First-principles data

| Formula | Space group | Functional | Remark | Result |
|---|---|---|---|---|
| Pnma TaVO5(101) on P42/mnm SnO2(101), fit 2 | - | r2SCAN+rVV10 with HSE06 band edges | - | hole barrier from the film into the substrate -0.195 eV; electron barrier from the substrate into the film 0.449 eV |
| Au3W on amorphous Al2O3 | - | r2SCAN with HSE06 band edges | a learned potential made the glass; doubtful | p-type Schottky barrier height 3.54 eV |
| film of face-centered cubic Au(111) on monoclinic ZrS3(001) | - | r2SCAN+rVV10 | this method failed a lab check: work of separation | ideal work of separation (W_sep) 0.601 J m⁻² |
| interface of Pb0.5Sr0.5ZrO3 with BaZrO3 on BaZrO3(001) | - | a dielectric-dependent hybrid + spin-orbit coupling | - | hole barrier from the first layer into the second layer 0.879 eV; calculated Eg(first layer) 4.47 eV; calculated Eg(second layer) 5.16 eV |
| GaGeTe/SnS2 heterobilayer | - | HSE06 with r2SCAN's spin-orbit shift | unreliable, as it has next to no gap | calculated Eg(bottom layer) 2.46 eV; calculated Eg(top layer) 1.58 eV |
| Ta2Se–1L ZrNCl interface | - | r2SCAN+rVV10 with HSE06 band edges | this method failed a lab check: a barrier's change between two contacts, against spectra | n-type Schottky barrier height 0.188 eV; p-type Schottky barrier height 2.69 eV |
| WS2/MoTeSe heterobilayer | - | r2SCAN+rVV10 with HSE06 band edges | - | electron barrier from the bottom layer into the top layer 0.368 eV |
| Co2Sc6Si | Immm | DFT-r2SCAN | - | modulus of rigidity 45 GPa; elastic modulus (E) 114 GPa |
| film of tetragonal MoO2(101) on rhombohedral Bi(01-12), lattice match 2 | - | r2SCAN+rVV10 | - | ideal work of separation (W_sep) 0.904 J m⁻²; smallest cross-interface atomic separation 2.79 Å |
| film of hexagonal Re(0001) on 3C-Ag(111), lattice match 2 | - | r2SCAN+rVV10 | - | ideal work of separation (W_sep) 2.85 J m⁻²; smallest cross-interface atomic separation 2.71 Å; contact potential 0.528 eV |
| HfSeS/GaGeTe heterobilayer | - | r2SCAN+rVV10 | - | binding energy Eb 13.3 meV/Å^2; d_interlayer 3.52 Å; interfacial dipole step ΔV 0.127 eV |
| film of cubic YSe(100) on cubic InP(110) | - | r2SCAN+rVV10 | this method failed a lab check: work of separation | ideal work of separation (W_sep) 1.23 J m⁻² |